Calculated properties

GGA-PBEsol run on GaAlN2 (P4/mmm) finished: volume = 8.9 Å³ per atom